Computed values

Pt diffusion along the coincidence interface of Cu(111) with N-terminated WC-type TaN(0001), matched at 4:3 surface cells, rotated by 30°, TaN strained by -0.6% and -0.6% by RPBE (remark: the same calculation in r2SCAN missed its lab check; an idealized interface) -> Em of the Pt–vacancy complex on Cu sites, ∥ [-101] 1.23 eV, Em of the Pt–vacancy complex on Cu sites, ∥ [1-21] 1.23 eV